[MACE-MPA-0 (machine-learned potential)] ordered Sn0.5Ge0.5OS in Cmmm: volume per atom = 16 Å3/atom
[PET-OMat-S (machine-learned potential)] Mg2SSe in R3m: volume per atom = 25 Å3/atom
[PET-OMAD-S (machine-learned potential)] Tl3Br2I in P-6m2, -0.5% uniaxial strain along [0001]: volume per atom = 37 Å3/atom
[DFT-PBE] Co4RuSi10 in C2/m, -0.75% uniaxial strain along [010]: volume per atom = 13 Å3/atom
[DFT-PBE] ordered InAs0.5Sb0.5 in C222: volume per atom = 26 Å3/atom
[DFT-PBE] V2Ti2HfN5 in R3m: volume per atom = 10 Å3/atom
[PET-OMat-S (machine-learned potential)] Mg3CuO4 in Pm-3m: volume per atom = 10 Å3/atom
[MACE-MPA-0 (machine-learned potential)] Zr2LaNaO6 in Amm2: volume per atom = 15 Å3/atom